{"compound": "In3NPAs", "space_group": "P3m1", "system": "-1.5% uniaxial strain along [0001]", "method": "PBE+D3(BJ)", "mean atomic volume [Å^3/atom]": 23.1}